First-principles data

Task: estimate the GGA-PBEsol result for B₅P₂As₂Sb (Imm2).
Answer: Hill-averaged shear modulus GH 128.2 GPa, aggregate Young's modulus Y (VRH) 295.3 GPa, Poisson's ratio νH in the Hill approximation 0.152, Vickers hardness predicted by an empirical model 19.35 GPa and polycrystalline longitudinal sound velocity 8.088 km s⁻¹

Q: What does MACE-MPA-0 (machine-learned potential) give for NaZnCdGaO4 (I-4)?
A: The Hill-averaged shear modulus GH is 31.35 GPa, the aggregate Young's modulus Y (VRH) is 84.66 GPa, the frequency of the highest optical mode at Γ in the computed cell is 594.6 cm^-1, the E_mix (ref. NaCd₂GaO₄ and NaZn₂GaO₄, both I-42m) is -5.31 meV/atom, the Poisson's ratio νH in the Hill approximation is 0.350 and the polycrystalline longitudinal sound velocity is 5.231 km s⁻¹.

Q: What does GGA-PBEsol give for KRbMg₂Bi₂ (P4mm)?
A: The Hill-averaged shear modulus GH is 12.83 GPa, the aggregate Young's modulus Y (VRH) is 31.87 GPa, the c11 is 48.61 GPa, the c12 is 7.20 GPa and the c13 is 11.98 GPa.

Q: What does PET-OMat-S (machine-learned potential) give for Dy2CuAu (Fm-3m)?
A: The Hill-averaged shear modulus GH is 27.75 GPa, the aggregate Young's modulus Y (VRH) is 74.32 GPa, the c11 is 106.7 GPa, the c12 is 62.14 GPa, the c44 is 32.14 GPa and the Poisson's ratio νH in the Hill approximation is 0.339.

Task: estimate the PET-MAD-S 1.6 (machine-learned potential) result for Rb₃Ag₃Sb₂ (R-3m).
Answer: Hill-averaged shear modulus GH 6.97 GPa, aggregate Young's modulus Y (VRH) 18.57 GPa, c11 28.57 GPa, c12 12.41 GPa, c13 12.51 GPa and c33 34.84 GPa

Q: What does MACE-MPA-0 (machine-learned potential) give for PbCd₃TeSSe₂ (Cm)?
A: The Hill-averaged shear modulus GH is 8.88 GPa, the aggregate Young's modulus Y (VRH) is 23.90 GPa, the Poisson's ratio νH in the Hill approximation is 0.346, the polycrystalline longitudinal sound velocity is 2.607 km s⁻¹, the polycrystalline transverse sound velocity is 1.266 km s⁻¹ and the elastic Debye temperature θD is 133.0 K.

Q: What does PET-OMAD-S (machine-learned potential) give for In₃Al₃As₅Sb (Cm)?
A: The Hill-averaged shear modulus GH is 27.68 GPa, the aggregate Young's modulus Y (VRH) is 71.45 GPa, the Poisson's ratio νH in the Hill approximation is 0.290, the Vickers hardness predicted by an empirical model is 4.180 GPa, the polycrystalline longitudinal sound velocity is 4.404 km s⁻¹ and the polycrystalline transverse sound velocity is 2.393 km s⁻¹.

Q: What does SevenNet-l3i5 (machine-learned potential) give for Cd5SSe3Te (R3m)?
A: The Hill-averaged shear modulus GH is 13.52 GPa, the aggregate Young's modulus Y (VRH) is 36.70 GPa, the c11 is 64.34 GPa, the c12 is 33.98 GPa, the c13 is 29.85 GPa and the c33 is 70.41 GPa.

Q: What does SevenNet-0 (machine-learned potential) give for AgPbCl3 (Pm)?
A: The Hill-averaged shear modulus GH is 2.64 GPa, the aggregate Young's modulus Y (VRH) is 7.49 GPa, the Poisson's ratio νH in the Hill approximation is 0.417, the polycrystalline longitudinal sound velocity is 2.127 km s⁻¹, the polycrystalline transverse sound velocity is 0.801 km s⁻¹ and the elastic Debye temperature θD is 83.55 K.

Q: What does PET-MAD-S 1.6 (machine-learned potential) give for MgTiAuCu (F-43m)?
A: The Hill-averaged shear modulus GH is 31.53 GPa, the aggregate Young's modulus Y (VRH) is 85.67 GPa, the c11 is 116.1 GPa, the c12 is 93.47 GPa, the c44 is 60.77 GPa and the Poisson's ratio νH in the Hill approximation is 0.359.

Q: What does PET-OMat-S (machine-learned potential) give for MgY₂SnN₄ (I-42m)?
A: The Hill-averaged shear modulus GH is 37.34 GPa, the aggregate Young's modulus Y (VRH) is 100.1 GPa, the c11 is 142.4 GPa, the c12 is 86.08 GPa, the c13 is 89.73 GPa and the c33 is 124.0 GPa.

Task: estimate the PET-MAD-S 1.6+D3(BJ) (machine-learned potential) result for Rb₂ZrCl₂Br₄ (C2/m).
Answer: Hill-averaged shear modulus GH 8.23 GPa, aggregate Young's modulus Y (VRH) 21.32 GPa, Poisson's ratio νH in the Hill approximation 0.294, polycrystalline longitudinal sound velocity 2.712 km s⁻¹, polycrystalline transverse sound velocity 1.464 km s⁻¹ and elastic Debye temperature θD 154.3 K

Q: What does SevenNet-0 (machine-learned potential) give for TaZr₂ (P6/mmm)?
A: The Hill-averaged shear modulus GH is 15.37 GPa, the aggregate Young's modulus Y (VRH) is 44.10 GPa, the c11 is 142.2 GPa, the c12 is 96.02 GPa, the c13 is 93.05 GPa and the c33 is 156.0 GPa.

Q: What does GGA-PBEsol give for Cs₄Sr₄P₂BiAs (I4mm)?
A: The Hill-averaged shear modulus GH is 7.77 GPa, the aggregate Young's modulus Y (VRH) is 20.40 GPa, the frequency of the highest optical mode at Γ in the computed cell is 193.2 cm^-1, the E_mix (ref. Cs₂Sr₂PAs and Cs₂Sr₂PBi, both P4mm) is 2.727 meV/atom, the Poisson's ratio νH in the Hill approximation is 0.312 and the polycrystalline longitudinal sound velocity is 2.613 km s⁻¹.

Task: estimate the GGA-PBEsol result for ordered InSb₀.₇₅P₀.₂₅ (Cm).
Answer: Hill-averaged shear modulus GH 21.51 GPa, aggregate Young's modulus Y (VRH) 55.90 GPa, frequency of the highest optical mode at Γ in the computed cell 281.4 cm^-1, E_mix (ref. InSb and InP, both P63mc) 36.69 meV/atom, Poisson's ratio νH in the Hill approximation 0.300 and Vickers hardness predicted by an empirical model 3.248 GPa

Q: What does rigid-ion Morse (force field) give for MgSiO₃ (C2/m)?
A: The Hill-averaged shear modulus GH is 81.22 GPa, the aggregate Young's modulus Y (VRH) is 205.3 GPa, the Poisson's ratio νH in the Hill approximation is 0.264, the polycrystalline longitudinal sound velocity is 8.779 km s⁻¹, the polycrystalline transverse sound velocity is 4.973 km s⁻¹ and the elastic Debye temperature θD is 760.4 K.
Measurements on MgSiO3 (enstatite, Pbca) find a Debye temperature of 734 K (298 K, from elastic constants). Measurements on MgSiO3 (orthorhombic) find a Poisson's ratio of 0.216 (single crystal, 298 K, Hill average from single-crystal elastic constants, Brillouin scattering). Measurements on MgSiO3 (perovskite, Pnma) find a shear modulus of 175 GPa (298 K), a longitudinal speed of sound of 11.04 km/s (298 K, Brillouin scattering) and a transverse speed of sound of 6.69 km/s (298 K, isotropic average). Measurements on MgSiO3 (phase not stated) find a Young's modulus of 90 GPa (ceramic).